Task: estimate the ωB97M-V//ωB97X-D3(BJ) result for the gas-phase dissociation SF3Cl⁺ (in loosely held pieces) → SF3 + Cl⁺ (remark: not checked against measurements).
Answer: 0 K dissociation energy 5.02 eV

Q: What does ωB97M-V//ωB97X-D3(BJ) give for the gas-phase dissociation Fe(CO)(NO)2⁻ → Fe(CO)(NO)⁻ + NO (remark: not checked against measurements; spin-contaminated)?
A: The 0 K dissociation energy is 2.04 eV.

Task: estimate the ωB97M-V//ωB97X-D3(BJ) result for the gas-phase dissociation Mo(cod)(CO)2⁺ → Mo(cod)(CO)⁺ + CO (cod: 1,5-cyclooctadiene) (remark: not checked against measurements; far from the other functionals).
Answer: 0 K dissociation energy 1.30 eV

Task: estimate the ωB97M-V//ωB97X-D3(BJ) result for ReO2H⁻(g) → Re(O)H(g) + O⁻(g) (remark: not checked against measurements; a ground state's spin is unsure).
Answer: 0 K dissociation energy 7.74 eV

Q: What does ωB97M-V//ωB97X-D3(BJ) give for the gas-phase dissociation AlMeI2⁻ → AlI2⁻ + CH3 (remark: not checked against measurements)?
A: The 0 K dissociation energy is 1.85 eV.

Q: What does ωB97M-V//ωB97X-D3(BJ) give for the gas-phase dissociation CoCp⁻ → Co + Cp⁻ (remark: not checked against measurements; unsure, as CCSD(T) disagrees; a structure keeps a stray imaginary mode)?
A: The 0 K dissociation energy is 1.94 eV.

Task: estimate the ωB97M-V//ωB97X-D3(BJ) result for the gas-phase dissociation ScCl2(SMe)⁺ → ScCl2 + SMe⁺ (remark: not checked against measurements; unsure, as CCSD(T) disagrees).
Answer: 0 K dissociation energy 3.89 eV

Q: What does ωB97M-V//ωB97X-D3(BJ) give for the gas-phase dissociation MoOCl(NEt2)⁻ → MoO(NEt2)⁻ + Cl (remark: not checked against measurements)?
A: The 0 K dissociation energy is 5.05 eV.

Q: What does ωB97M-V//ωB97X-D3(BJ) give for the gas-phase dissociation GeH3(NH2)⁺ → GeH3⁺ + NH2 (remark: not checked against measurements)?
A: The 0 K dissociation energy is 2.36 eV.

Task: estimate the ωB97M-V//ωB97X-D3(BJ) result for the gas-phase dissociation Zr(vinyl)Cl3⁻ → ZrCl3⁻ + C2H3 (remark: not checked against measurements; a ground state's spin is unsure).
Answer: 0 K dissociation energy 3.34 eV

Task: estimate the ωB97M-V//ωB97X-D3(BJ) result for MoF2⁻ formation by gas-phase elimination of atomic S from MoSF2⁻ (remark: not checked against measurements; a ground state's spin is unsure).
Answer: 0 K dissociation energy 5.43 eV

Task: estimate the ωB97M-V//ωB97X-D3(BJ) result for the gas-phase dissociation Ir(allyl)(CO)3⁻ (rearranged) → Ir(CO)3⁻ + allyl (remark: not checked against measurements).
Answer: 0 K dissociation energy 1.12 eV